Calculated properties

PBEsol+U predicts that Y3CuO6 in P-1 has an electron effective mass of 1.91 electron masses.

DFT-HSE06 gives Al4CuRu3 in P4/mmm a bulk modulus of 193 GPa.